WC predicts that Au₃Cu₅Sc₂Ca₆ (I4mm) (remark: doubtful: it includes the strain energy of another functional's geometry) has an energy of mixing ΔE_mix (reference states: Ca₃ScAu₄ and Ca₃ScCu₄, both in space group P4/mmm) of 0.210 meV atom⁻¹.